{"compound": "surface obtained by adding 7.6 S atoms per nm² to bare Mo(100)", "system": "recoil ejection of Mo from the surface, Mo kicked along the outward surface normal, bonded to the surface by 9 Mo-Mo and 4 Mo-S bonds, 1.25 Å beneath the topmost atom, 0.79 nm² supercell, T = 0 K", "method": "PBEsol on r2SCAN geometries", "remark": "the same calculation in r2SCAN missed its lab check on differences between elements' cohesive energies", "unrelaxed removal energy of neutral Mo (all atoms fixed) [eV]": 8.67}
{"compound": "(-111) surface of monoclinic HfO2, originally clean, then F-substituted (O replaced by 2 F, 0.8 per nm²)", "system": "recoil ejection of HfF2 from the surface, HfF2 incl. shared ligands, outward surface-normal kick, 5 Hf-O, 3 F-Hf surface bonds, Hf 1.23 Å below the top atom, 1.31 nm² cell, 0 K", "method": "r²SCAN", "remark": "not checked against measurements", "neutral HfF2 removal energy at frozen geometry [eV]": 21.65}
{"compound": "H/Ge(111) with one H atop every surface Ge atom", "system": "recoil ejection of Ge from the surface, outward normal kick, Ge site with 4 Ge-Ge bonds to the surface, 2.34 Å down from the uppermost atom, 1.25 nm² surface cell at 0 K", "method": "HSE06 on r2SCAN geometries", "remark": "the same calculation in r2SCAN missed its lab check on differences between elements' cohesive energies", "unrelaxed removal energy of neutral Ge (all atoms fixed) [eV]": 7.92}
{"compound": "F-substituted monolayer MoS2 (8.6 F per nm² on S sites)", "system": "recoil ejection of MoF from the surface, collective outward-normal kick to MoF including bridging ligands, 3 Mo-S, 2 Mo-F and 2 F-Mo surface bonds, Mo 1.90 Å below the highest atom, 1.40 nm² cell, 0 K", "method": "r2SCAN+rVV10 on r2SCAN geometries", "remark": "not checked against measurements", "neutral MoF removal energy at frozen geometry [eV]": 9.99}
{"compound": "hydroxylated α-Al2O3(0001), with 15.3 bridging OH per nm², then modified (added HCl: 0.7 per nm²)", "system": "recoil ejection of Cl from the surface, kick along the outward normal to the Cl atom, which has no covalent bonds to the surface and is outermost, 1.37 nm² cell at 0 K", "method": "PBEsol on r2SCAN geometries", "remark": "not checked against measurements; it's an ion on the surface but leaves neutral, so this includes moving an electron", "unrelaxed removal energy of neutral Cl (all atoms fixed) [eV]": 5.69}
{"compound": "OH-terminated a-InGaZnO4, reconstructed, then dosed with HCl at 1.7 nm⁻²", "system": "recoil ejection of GaCl from the surface, surface-normal impulse toward the vacuum on all of GaCl, linked to the slab by 3 Ga–O bonds, its Ga located 1.71 Å below the uppermost atom, 1.16 nm² cell at 0 K", "method": "r2SCAN+rVV10 on r2SCAN geometries", "remark": "not checked against measurements; a learned potential made the glass", "neutral GaCl removal energy at frozen geometry [eV]": 8.85}
{"compound": "reconstructed amorphous Si3N4 with NH2 and NH, plus 1.7 HF per nm²", "system": "recoil ejection of Si(NH2)2 from the surface, surface-normal impulse toward the vacuum on all of Si(NH2)2, linked to the slab by 2 Si–N bonds, its Si located 1.98 Å below the uppermost atom, 1.16 nm² cell at 0 K", "method": "PBEsol on r2SCAN geometries", "remark": "not checked against measurements; a learned potential made the glass", "neutral Si(NH2)2 removal energy at frozen geometry [eV]": 8.90}
{"compound": "initially bare Cu(111), then modified (added O: 9.1 per nm²)", "system": "recoil ejection of O from the surface, kick along the outward normal to the O atom, which has 3 O-Cu bonds to the surface and is outermost, 0.66 nm² cell at 0 K", "method": "PBEsol on r2SCAN geometries", "remark": "the same calculation in r2SCAN missed its lab check on differences between elements' cohesive energies", "unrelaxed removal energy of neutral O (all atoms fixed) [eV]": 6.87}